Relaxed structures from a DFT study of the ligand transfer F* + Ga(CH3)3 → CH3* + GaF(CH3)2, which hands CH3 to a top Al atom (originally bonded to 2 O and 2 F) on fluorinated α-Al2O3(0001), with 10.2 F per nm²

They can include metastable forms and reference structures, such as a clean host or a free molecule. Learned potentials proposed many of the starting structures, and made any amorphous part.

A slab (Al56C3F28GaH9O70), relaxed in r2SCAN+rVV10 with the first 42 atoms held:
167
Lattice="12.5758 0 0 -6.2879 10.891 0 0 0 27.5" pbc="T T F"
F 8.126 1.446 6.001
F 3.639 3.002 6.001
F -0.848 4.56 6
F 7.23 6.113 6.001
F 2.74 7.672 6
F -1.755 9.225 6
F 6.331 10.783 6
Al 0.031 0.167 7.603
Al 8.114 1.724 7.604
Al 3.624 3.28 7.603
Al -0.867 4.836 7.604
Al 7.217 6.391 7.604
Al 2.726 7.947 7.604
Al -1.766 9.503 7.603
F 8.436 0.029 8.319
F 3.944 1.584 8.319
F -0.547 3.14 8.318
F 7.538 4.697 8.318
F 3.046 6.253 8.318
F -1.445 7.808 8.318
F 6.639 9.364 8.318
O 11.106 0.622 8.385
O 1.325 1.072 8.357
O 6.614 2.178 8.385
O 9.409 2.628 8.357
O 2.123 3.734 8.385
O 4.918 4.184 8.357
O -2.368 5.29 8.385
O 0.427 5.74 8.357
O 5.716 6.846 8.385
O -4.065 7.295 8.357
O 1.225 8.402 8.385
O 4.02 8.852 8.357
O -3.267 9.957 8.384
O -0.472 10.407 8.357
Al 5.508 1.033 9.221
Al 1.017 2.589 9.221
Al 9.102 4.145 9.221
Al 4.61 5.701 9.221
Al 0.118 7.257 9.221
Al -4.372 8.813 9.221
Al 3.712 10.369 9.221
Al 2.662 0.47 9.541
Al 10.747 2.025 9.545
Al 6.256 3.581 9.543
Al 1.764 5.137 9.544
Al -2.727 6.693 9.542
Al 5.357 8.25 9.543
Al 0.866 9.805 9.543
O 4.29 0.11 10.463
O 6.815 0.527 10.49
O 9.61 0.9 10.472
O -0.204 1.666 10.469
O 2.321 2.082 10.486
O 5.121 2.456 10.465
O 7.883 3.22 10.47
O 10.406 3.637 10.489
O 0.625 4.012 10.468
O 3.391 4.778 10.467
O 5.915 5.194 10.486
O 8.712 5.566 10.465
O -1.1 6.332 10.468
O 1.424 6.75 10.489
O 4.219 7.124 10.467
O 6.982 7.889 10.465
O -3.067 8.303 10.482
O -0.271 8.678 10.465
O 2.491 9.447 10.47
O 5.015 9.863 10.49
O -4.765 10.234 10.463
Al 0.015 0.01 11.297
Al 8.1 1.566 11.305
Al 3.61 3.12 11.292
Al -0.885 4.678 11.298
Al 7.202 6.232 11.291
Al 2.709 7.791 11.297
Al -1.784 9.345 11.289
Al 5.381 1.029 11.819
Al 0.884 2.587 11.822
Al 8.968 4.14 11.822
Al 4.476 5.699 11.82
Al -0.013 7.253 11.821
Al -4.51 8.808 11.816
Al 3.578 10.369 11.827
O 11.152 0.519 12.64
O 1.1 0.927 12.643
O 3.871 1.698 12.637
O 6.663 2.071 12.636
O 2.172 3.63 12.624
O 4.697 4.042 12.649
O 7.455 4.807 12.647
O -2.32 5.179 12.63
O 5.759 6.741 12.627
O 8.285 7.153 12.641
O -1.527 7.914 12.648
O 1.27 8.295 12.631
O -3.221 9.845 12.612
O -0.692 10.261 12.642
O 8.353 0.141 12.664
O 9.187 2.486 12.66
O -0.627 3.25 12.659
O 0.204 5.596 12.652
O 2.966 6.365 12.652
O 3.795 8.711 12.652
O 6.558 9.476 12.65
Al 2.733 0.569 13.557
Al 10.815 2.127 13.592
Al 6.32 3.684 13.58
Al 1.831 5.236 13.581
Al -2.667 6.79 13.578
Al 5.422 8.354 13.579
Al 0.924 9.906 13.588
Al 12.463 0.011 13.898
Al 7.961 1.561 13.907
Al 3.481 3.117 13.884
Al -1.011 4.674 13.895
Al 7.063 6.234 13.881
Al 2.575 7.787 13.892
Al -1.919 9.333 13.877
O 6.839 0.426 14.75
O 2.375 1.968 14.699
O 10.448 3.537 14.746
O 5.962 5.091 14.733
O 1.468 6.643 14.736
O -3.027 8.198 14.727
O 5.061 9.759 14.734
O -2.23 10.849 14.725
F 9.532 1.009 14.823
O -0.408 1.53 14.779
F 5.045 2.566 14.811
O 7.665 3.089 14.767
F 0.548 4.122 14.812
O 3.172 4.632 14.758
F 8.638 5.69 14.772
O -1.323 6.189 14.764
F 4.14 7.237 14.808
O 6.761 7.747 14.757
F -0.352 8.79 14.801
O 2.266 9.303 14.766
F -4.844 10.345 14.807
Al 5.322 0.859 15.528
Al 0.905 2.428 15.527
Al 8.95 4.005 15.51
Al 4.46 5.54 15.517
Al -0.031 7.097 15.518
Al -4.524 8.655 15.514
Al 3.563 10.198 15.526
F 5.039 1.021 17.121
H 8.022 1.47 17.056
F 1.151 2.73 17.106
F 8.91 4.5 17.083
F 4.458 5.804 17.123
F -0.044 7.363 17.124
F -4.542 8.901 17.123
F 3.568 10.402 17.142
H 10.953 2.193 17.172
H 6.843 2.555 17.84
C 7.716 1.921 18.006
C 10.982 2.614 18.183
H -1.007 3.535 18.163
H 7.384 1.093 18.638
H -1.043 1.899 18.798
Ga 9.169 2.944 18.853
H 7.806 4.516 20.338
C 8.801 4.073 20.4
H 9.536 4.872 20.502
H 8.836 3.475 21.314
